Computed values

Al₂GaAsSb₂(100) in Imm2, #44, film 8.5 angstroms in thickness
functional: PBE+D3(BJ)
electron affinity: 4.09 eV